Relaxed structures from a DFT study of these cases:
- an O vacancy with added H near the interface of amorphous La2O3 on amorphous SiO2
- an O vacancy near the interface of amorphous La2O3 on amorphous SiO2

They can include metastable forms and reference structures, such as a clean host or a free molecule. Learned potentials proposed many of the starting structures, and made any amorphous part.

A periodic cell (HLa36O123Si35, charge -1), relaxed in HSE06:
195
Lattice="11 0 0 0 11 0 0 0 26.0342" pbc="T T T"
O 1.359 5.482 0.001
Si 1.364 3.904 0.093
La 4.933 10.444 0.122
O 5.679 8.107 0.273
O 0.991 8.218 0.342
La 1.347 0.888 0.468
O 7.418 10.795 0.6
O 9.986 0.417 0.813
La 8.733 3.044 0.795
O 0.116 3.247 0.876
O 2.721 3.343 0.86
La 10.333 6.517 0.984
O 3.049 10.539 1.097
O 6.118 3.323 1.523
La 2.83 7.057 1.451
O 8.82 4.951 2.251
O 9.437 8.23 2.538
O 5.413 10.641 2.46
La 7.207 9.019 2.608
O 0.889 6.292 2.693
O 8.584 2.028 2.828
La 6.473 5.366 2.798
O 1.275 0.931 2.899
O 4.094 5.67 2.944
La 10.097 0.044 3.264
O 3.127 8.375 3.306
La 6.332 1.636 3.376
La 2.678 3.827 3.374
La 3.142 10.654 3.508
O 4.057 2.237 4.107
O 6.431 7.456 4.085
La 9.511 3.822 4.319
La 10.889 7.517 4.362
O 6.887 4.056 4.499
O 7.997 10.134 4.496
O 0.379 9.794 4.795
O 0.928 3.661 4.902
O 10.09 1.581 5.011
La 4.013 7.13 4.974
O 3.544 4.886 5.635
O 6.448 1.49 5.672
O 9.81 5.743 5.665
La 1.214 1.454 5.846
O 1.744 7.301 5.987
O 2.972 10.711 5.966
La 5.295 3.412 6.161
La 7.513 8.456 6.201
La 8.477 0.852 6.452
La 1.441 5.097 6.745
O 5.221 8.099 6.887
La 1.067 9.325 7.028
O 9.637 8.388 7.242
O 8.767 3.066 7.508
O 10.705 0.421 7.673
O 1.598 2.807 7.695
O 7.32 10.2 7.676
La 4.695 10.394 7.688
La 8.801 5.564 7.866
O 6.237 4.809 8.033
O 4.963 1.928 8.243
O 10.888 5.159 8.579
O 2.626 9.845 8.594
La 4.953 6.709 8.943
La 10.586 2.609 9.037
O 2.877 5.427 8.958
La 7.032 2.803 9.162
La 9.307 9.742 9.208
La 3.206 2.94 9.361
O 4.929 9.006 9.816
O 8.871 1.275 9.955
O 8.52 4.358 10.081
La 1.047 5.868 10.427
O 0.196 8.929 10.506
O 1.108 3.601 10.698
La 2.643 9.858 10.81
O 2.597 1.202 10.854
O 5.804 6.479 11.202
H 2.947 7.269 11.301
O 6.477 2.348 11.494
O 4.118 3.754 11.547
O 8.421 9.921 11.458
La 6.349 8.787 11.56
La 7.987 5.384 11.945
La 8.53 1.17 12.173
Si 5.366 3.104 12.377
O 4.827 10.461 12.414
La 1.993 2.554 12.544
O 10.716 6.268 12.631
La 10.201 8.757 12.584
La 4.305 5.981 12.879
O 0.013 1.463 12.987
O 1.499 9.663 13.086
O 8.832 3.438 13.189
O 5.988 4.357 13.178
O 1.951 5.011 13.208
O 8.161 7.562 13.342
O 4.595 2.015 13.351
Si 4.717 0.409 13.678
Si 0.586 5.618 13.83
O 5.667 7.65 13.895
O 9.489 10.704 13.983
Si 10.579 0.795 14.409
O 3.303 0.177 14.45
Si 2.009 10.187 14.5
O 6.05 0.3 14.631
Si 7.124 7.725 14.575
Si 9.435 3.523 14.666
O 10.743 4.506 14.672
O 0.973 6.801 14.932
O 0.85 0.118 15.2
O 9.913 2.064 15.235
O 2.477 8.905 15.397
O 7.344 9.13 15.378
O 3.536 6.369 15.455
O 8.278 4.102 15.675
O 7.43 6.599 15.718
Si 2.225 7.367 15.763
Si 6.7 10.502 15.884
O 5.657 4.783 16.204
Si 7.264 5.146 16.366
Si 4.253 5.438 16.631
O 7.806 0.409 16.653
O 5.494 10.213 16.928
O 3.139 4.321 16.993
O 2.092 7.335 17.38
O 0.997 2.892 17.734
O 4.492 6.431 17.884
Si 8.3 1.154 17.991
O 7.627 5.158 17.964
O 9.909 1.34 18.081
O 7.588 2.594 18.182
Si 2.397 3.542 18.197
Si 3.336 7.443 18.424
Si 5.205 9.878 18.468
O 3.42 2.381 18.641
O 3.92 8.922 18.554
Si 10.771 2.543 18.738
O 9.788 3.826 18.899
Si 8.169 3.941 18.883
O 6.522 9.156 19.12
O 4.851 0.239 19.27
O 7.883 0.337 19.307
O 1.971 4.535 19.414
Si 3.791 1.321 19.798
O 2.853 6.948 19.854
Si 7.627 9.937 20.021
O 0.377 2.158 20.198
O 9.069 9.226 20.247
O 2.461 0.558 20.3
O 7.678 4.063 20.418
Si 2.518 5.541 20.553
O 4.44 2.194 20.999
Si 1.122 1.025 21.096
O 3.873 4.845 21.078
O 0.333 8.207 21.228
O 0.086 10.803 21.18
Si 10.277 9.424 21.336
O 6.887 10.223 21.418
O 1.507 5.941 21.761
Si 4.429 3.559 21.86
Si 7.489 3.825 22.001
O 2.869 8.114 22.24
Si 1.353 7.496 22.273
O 5.909 3.896 22.353
O 1.635 1.599 22.52
O 8.021 2.367 22.497
O 8.19 4.993 22.844
O 9.557 9.449 22.765
Si 6.316 10.135 22.893
O 4.767 9.711 23.026
O 3.526 3.362 23.183
Si 3.884 8.411 23.443
O 6.367 0.582 23.607
O 7.175 9.069 23.742
Si 2.468 2.237 23.77
O 4.908 7.23 23.814
O 0.854 7.783 23.775
Si 7.559 1.671 23.904
Si 8.754 8.733 23.942
O 8.981 7.159 23.957
Si 8.318 5.712 24.29
O 8.788 0.857 24.587
O 1.389 3.059 24.671
O 0.971 10.359 24.747
O 3.371 1.373 24.781
O 3.067 8.735 24.812
O 6.997 2.741 24.934
O 6.864 5.997 24.98
Si 1.365 8.854 24.96
Si 5.512 6.851 25.301
O 9.213 4.979 25.363
O 9.195 9.315 25.373
La 4.857 3.513 25.743
Si 8.841 10.831 25.898
O 4.533 5.786 26.004

A periodic cell (La36O124Si35), relaxed in r2SCAN:
195
Lattice="11 0 0 0 11 0 0 0 26.0342" pbc="T T T"
La 4.872 10.463 0.157
O 4.689 5.794 0.256
O 5.799 8.147 0.313
La 1.309 0.906 0.415
O 0.897 8.188 0.402
O 7.384 10.887 0.638
O 2.683 3.397 0.75
O 9.948 0.492 0.823
La 8.675 3.048 0.795
O 0.091 3.349 0.889
La 10.231 6.476 0.936
O 2.946 10.492 1.122
O 5.918 3.181 1.547
La 2.726 6.962 1.455
O 8.613 4.997 2.183
La 7.269 8.99 2.495
O 5.307 10.569 2.486
O 0.779 6.045 2.618
O 9.535 8.277 2.573
La 6.187 5.318 2.762
O 1.292 1.156 2.857
O 8.518 2.071 2.857
O 3.851 5.575 3.138
La 2.293 3.768 3.195
La 10.075 0.172 3.278
O 2.547 8.276 3.334
La 6.357 1.529 3.405
La 2.963 10.557 3.511
O 6.292 7.493 3.934
La 0.181 7.608 4.233
La 9.343 4.083 4.341
O 8.025 10.281 4.343
O 6.758 3.952 4.46
O 3.415 2.413 4.692
O 0.593 10.046 4.827
O 10.088 1.777 4.976
O 0.801 3.944 4.986
La 4.018 7.409 5.099
O 9.392 6.164 5.504
O 6.223 1.362 5.677
La 1.203 1.706 5.758
O 3.426 9.909 5.828
La 7.611 8.351 6.048
La 5.18 3.471 6.191
O 1.644 7.412 6.182
O 3.912 5.455 6.308
La 8.428 1.006 6.399
O 5.522 8.053 6.898
La 1.664 5.146 6.955
La 1.413 9.588 7.016
O 8.787 3.121 7.484
O 7.477 10.26 7.546
O 10.603 0.279 7.611
La 5.002 10.47 7.597
O 1.52 2.773 7.732
La 8.843 5.623 7.897
O 8.882 7.911 7.973
O 6.409 4.904 8.073
O 5.087 2.014 8.245
O 2.773 10.756 8.526
O 0.012 5.192 8.638
La 4.876 6.528 8.843
O 2.973 5.139 9.005
La 9.384 9.882 9.121
La 10.528 2.732 9.165
La 7.029 2.933 9.232
La 3.127 2.429 9.431
O 4.952 9.095 9.677
O 8.772 1.294 10.007
O 8.689 4.452 10.13
O 0.334 8.901 10.35
La 1.316 5.745 10.545
O 1.19 3.383 10.742
La 2.638 9.697 10.656
O 6.143 6.457 10.999
O 3.133 7.226 11.097
O 2.794 0.99 11.231
O 8.527 9.717 11.331
O 6.551 2.632 11.546
La 6.368 8.761 11.457
O 4.064 3.75 11.581
La 8.004 5.254 12.102
La 8.321 1.013 12.216
Si 5.351 3.242 12.435
O 5.869 10.892 12.425
La 10.319 8.721 12.547
O 10.672 6.246 12.61
La 2.027 2.478 12.7
La 4.226 6.128 12.748
O 10.904 1.439 12.794
O 1.616 9.515 12.947
O 8.761 3.266 13.245
O 5.928 4.523 13.236
O 1.915 5.014 13.165
O 8.193 7.563 13.277
O 4.717 2.104 13.46
Si 5.1 0.525 13.673
Si 0.554 5.604 13.814
O 5.681 7.764 13.753
O 9.694 10.552 14.018
O 3.685 10.832 14.067
Si 10.701 0.773 14.26
Si 2.228 10.139 14.281
Si 7.126 7.743 14.489
O 10.711 4.467 14.624
Si 9.445 3.421 14.682
O 1.208 0.325 14.83
O 6.193 0.51 14.889
O 0.961 6.798 14.903
O 10.04 1.98 15.2
O 2.478 8.922 15.341
O 7.35 9.13 15.325
O 3.541 6.384 15.413
O 7.377 6.543 15.587
O 8.293 4.038 15.683
Si 2.227 7.381 15.724
Si 6.761 10.469 15.985
O 5.637 4.743 16.198
Si 7.246 5.11 16.313
Si 4.238 5.43 16.593
O 7.896 0.224 16.86
O 3.097 4.329 16.948
O 5.494 10.116 16.934
O 2.089 7.368 17.343
O 0.979 2.887 17.733
O 7.613 5.141 17.916
O 4.463 6.415 17.864
Si 8.325 1.107 18.128
O 9.931 1.315 18.17
O 7.594 2.554 18.188
Si 2.383 3.55 18.173
Si 3.318 7.439 18.414
Si 5.204 9.859 18.488
O 3.421 2.398 18.622
O 3.918 8.907 18.603
Si 10.772 2.56 18.77
O 9.769 3.832 18.909
Si 8.144 3.933 18.859
O 6.545 9.181 19.136
O 4.852 0.249 19.249
O 1.954 4.54 19.394
O 7.905 0.386 19.508
Si 3.776 1.321 19.773
O 2.809 6.954 19.845
Si 7.603 9.935 20.109
O 0.391 2.198 20.233
O 2.439 0.544 20.254
O 9.031 9.196 20.346
O 7.62 4.065 20.392
Si 2.491 5.541 20.542
O 4.402 2.184 21.003
Si 1.113 1.01 21.076
O 3.853 4.85 21.07
O 0.051 10.809 21.179
O 0.343 8.217 21.284
Si 10.268 9.42 21.395
O 6.782 10.144 21.479
O 1.483 5.92 21.767
Si 4.395 3.558 21.851
Si 7.45 3.833 21.978
Si 1.342 7.462 22.318
O 2.879 8.045 22.335
O 5.873 3.886 22.374
O 1.645 1.537 22.512
O 7.989 2.375 22.486
O 8.148 5.025 22.805
O 9.579 9.446 22.848
Si 6.277 10.095 22.977
O 3.48 3.368 23.18
O 4.742 9.652 23.218
O 6.34 0.572 23.64
Si 3.859 8.328 23.572
Si 2.434 2.222 23.749
O 0.822 7.732 23.822
O 7.173 9.038 23.803
Si 7.539 1.671 23.891
O 4.862 7.131 23.969
Si 8.755 8.727 24.011
O 8.994 7.148 24.065
Si 8.322 5.676 24.277
O 8.771 0.853 24.574
O 1.302 3.021 24.623
O 3.332 1.371 24.787
O 0.938 10.31 24.767
O 6.993 2.751 24.929
O 3.018 8.643 24.935
O 6.887 5.942 25.026
Si 1.311 8.8 25.016
O 9.241 4.883 25.291
Si 5.581 6.837 25.425
O 9.149 9.332 25.458
La 4.841 3.505 25.667
O 1.335 5.519 25.894
Si 8.806 10.874 25.916
Si 1.307 3.94 26.03
